r2SCAN+D3(BJ) gives an atomically thin sheet of TiSn₂S₆ in P-31m (1 layer) an E_vac − E_VBM of 7.0 eV.